Calculated properties

crystal & system & method & remark & Ni–H bond length [angstrom] & smallest bonded Ni–Si distance [angstrom] & longest Ni-Si bond distance [angstrom] & Ni(surface)-Si(adsorbate) bond distance [angstrom] \\
\hline
clean (010) face of orthorhombic NiSi (Pnma, shortest axis b) & surface Ni atom (bonded to H and 4 Si, and to Si of the adsorbate; 0.2 Å above the adsorbate-free surface's top heavy atom; one of 2 alike) beside intact adsorbed Si2H6, coverage 0.89 per nm² & r²SCAN+rVV10 & the thin slab distorts; the surface is metastable, as it has a lower form; at best metastable, as a reacted form is lower & 1.60 & 2.26 & 2.37 & 2.34 \\